DFT results

| Formula | System | Method | Remark | Fermi level, counted upwards from the conduction band minimum, at which the ion takes two electrons and parts into a neutral O vacancy and a distant ion (charge +1) [eV] |
|---|---|---|---|---|
| F_O in a-InGaZnO4 | O site originally coordinated by Zn (1.97 Å) and three In (2.06, 2.20 and 2.21 Å) | DD-PBE0 | a learned potential made the glass; not checked against measurements; one site in one model | -0.38 |